We ran DFT (PBEsol) on cubic La3YO (Pm-3m, No. 221) and found that its electronic DOS in a window of about ±0.4 eV centered on the Fermi energy is 0.977 states/eV per atom, its GH is 32.86 GPa, its Young's modulus (Voigt–Reuss–Hill average) is 82.77 GPa, its c11 is 90.72 GPa, its c12 is 40.61 GPa and its c44 is 39.40 GPa.
When LaRu2SiGeN (I4mm) is calculated with HISS+SOC, the electronic DOS in a window of about ±0.4 eV centered on the Fermi energy is 0.196 states/eV per atom.
When orthorhombic Mo3WIr2Ni2 (Fmm2, No. 42) is calculated with DFT-LDA, the electronic DOS in a window of about ±0.4 eV centered on the Fermi energy is 0.762 states/eV per atom.
When monoclinic Ta4NbW (C2/m, No. 12) is calculated with optB88-vdW, the electronic DOS in a window of about ±0.4 eV centered on the Fermi energy is 1.167 states/eV per atom.
We ran DFT (PBEsol) on Ti8Mo2NiPt (I4/mmm) (+1.5% biaxial strain in the (100) plane, other dimensions held) and found that its electronic DOS in a window of about ±0.4 eV centered on the Fermi energy is 1.331 states/eV per atom, its E_strain is 7.261 meV per atom and its mean in-plane stress σ∥ (positive = tensile) is 4.840 GPa.
When rhombohedral Ta2Fe3Ni (R-3m, No. 166) is calculated with HSE06 hybrid DFT, the electronic DOS in a window of about ±0.4 eV centered on the Fermi energy is 0.668 states/eV per atom, the spin polarization near the Fermi level is 11.58 % and the maximum atom-resolved spin moment is 3.183 Bohr magnetons.
We ran rev-vdW-DF2 on orthorhombic ordered YAs0.25Sb0.75 (Cmmm, No. 65) and found that its electronic DOS in a window of about ±0.4 eV centered on the Fermi energy is 0.164 states/eV per atom.
When Ba2Ag6AlGa3 (P-6m2) is calculated with DFT (PBEsol) (remark: doubtful), the electronic DOS in a window of about ±0.4 eV centered on the Fermi energy is 0.503 states/eV per atom.
We ran DFT-LDA on In3GaN2SbAs (Cm) and found that its electronic DOS in a window of about ±0.4 eV centered on the Fermi energy is 0.122 states/eV per atom and its energy of mixing ΔE_mix (reference states: In3GaN2As2 and In3GaN2Sb2, both in space group Cm) is -3.236 meV per atom.
We ran r2SCAN meta-GGA on orthorhombic MoRuAu (Fmm2, No. 42) and found that its electronic DOS in a window of about ±0.4 eV centered on the Fermi energy is 0.751 states/eV per atom and its highest Gamma-point phonon wavenumber of the calculated cell is 238.9 1/cm.
When tetragonal Sc2NiZn (P4/mmm, No. 123) is calculated with AM05, the electronic DOS in a window of about ±0.4 eV centered on the Fermi energy is 0.720 states/eV per atom.
We ran vdW-DF3-opt2 on LaZnAs (Cmcm) and found that its electronic DOS in a window of about ±0.4 eV centered on the Fermi energy is 0.379 states/eV per atom.